RPBE//r2SCAN+rVV10 run on α-cristobalite SiO2(101) with 4.9 single Si-OH groups per nm², reaction O-WF5* + BEt3 → O-WEtF4* + BEt2F (ligand swap with a co-reactant; following O-H* + WF6 → O-WF5* + HF; the grafted W is bonded to one O of the surface), 1.63 nm² slab cell (remark: not checked against measurements) finished: precursor-state adsorption energy before reaction (negative = bound) = 0.46 eV, ΔE_rxn from the separated reactants to the separated products = 0.52 eV, reaction energy for the lowest-energy site found, between separated reactants and separated products = 0.30 eV, reaction energy from separated reactants to adsorbed products, before desorption = 1.04 eV, desorption energy of the gaseous product = -0.52 eV